a-InGaO (In:Ga = 1:2), In atom (bonded to 6 O; 2.91 Å from the defect) at interstitial H (charge +1; as a hydroxyl; nearest metals Ga at 2.3 Å, Ga at 2.5 Å, Ga at 2.6 Å, In at 2.8 Å and In at 2.9 Å) | r2SCAN meta-GGA (remark: not checked against measurements; a learned potential made the glass; without the cell's charged background, about 0.2 eV higher per unit of positive charge; with the core hole its sign may differ) | In 1s XPS binding energy shift (initial-state approximation) referenced to the mean of all In sites in the defect-free film -0.27 eV | In 1s BE shift (initial state only, same atom, defective minus pristine) 0.22 eV
dissociation of Ti(CH₃)Cl₃* into Ti(CH₂)Cl₃* and H* on the Si-terminated C54 TiSi₂(111) surface precovered with 10.3 Cl atoms/nm², slab area 1.36 × 10⁻¹⁴ cm² per cell | harmonic transition-state theory on RPBE//rev-vdW-DF2 (remark: the surface itself rearranges; the layer rearranges into a lower form than its reference; it may split as it lands; the layer has a lower arrangement that the search missed; counts from the reactant's rearranged layer; the top may be too high, as its layer is in a higher form than the reactant's; may include a further rebuilding of the surface; may be too fast, as any rise to the separated fragments isn't counted; the reactant is unbound in this method, so this means little) | base-10 logarithm of the forward reaction rate constant in s⁻¹ at 200 °C -15.0 | base-10 logarithm of the forward reaction rate constant in s⁻¹ at 300 °C -10.4 | base-10 logarithm of the forward reaction rate constant in s⁻¹ at 400 °C -7.2